Calculated properties

We ran r2SCAN+rVV10 on the reaction In-O + H2O → In-OH + H-O of one molecule with one In-O bond in InGaZnO4 glass (at one 2.12 Å bond picked for a low transition state, with the attacked In bonded to 6 O, and the leaving O to 1 Zn and 2 In at angles of 116° and 138° to the bond, before the molecule comes) (remark: a learned potential made the glass) and found that its Bader atomic charge Q of the attacked indium centre is 1.94 e and its Bader charge of the leaving oxygen is -1.27 e.
When As at the O position in quartz (SiO2) in No. 154 (charge +1) is calculated with r2SCAN meta-GGA (remark: the ground state's spin is unsure), the Bader charge on a single O atom at 3.2 Å from the defect centre is -1.60 e, the mean QTAIM charge q(O) of 2 atoms 3.3 Å from the centre of the defect is -1.60 e, the Bader charge on a single O atom at 3.5 Å from the defect centre is -1.61 e, the Bader charge on a single Si atom at 3.5 Å from the defect centre is 3.23 e and the Bader charge on a single Si atom at 4.0 Å from the defect centre is 3.23 e.